## ZrIr₃B₄ in P6₃/m, (112̄0) facet, Zr₂B₂-terminated, with B beneath and, on the other side, B-terminated, with Ir beneath
r²SCAN results
mean surface energy: 2.49 J/m²
mean tensile surface stress averaged over directions: 3.4 N/m

## La5Cu4AuAl15 in I4mm, (001) surface, ending in La over Al, 2 Al, Cu, La, Al, 2 Al and Au and, on the other side, ending in Cu over 2 Al, Al, La, Cu, 2 Al, Al, La, Cu, 2 Al, Al, La and Au
r²SCAN results
mean surface energy: 1.45 J/m²
mean tensile surface stress averaged over directions: 0.3 N/m